Computed values

Compound & System & Theory & Remark & Segregation energy from the film's middle (negative if favorable) [eV per Sm] \\
\hline
isolated slab with 6 metal-atom layers built from bulk ferroelectric Pca21 HfO₂ in the (001) orientation & polar axis [001], 1×2 slab with 2 OH⁻ added to the positively poled face and 2 H⁺ to the negatively poled face, 2 Hf replaced by Sm and 1 O removed per 52 Å² cell, Sm in the outermost cation layer of the positively poled face & r2SCAN on r2SCAN+rVV10 geometries & the same calculation in r2SCAN+rVV10 missed its lab check; includes a lasting rearrangement of the host; the doped film is only metastable with the dopants in the middle & -0.465 \\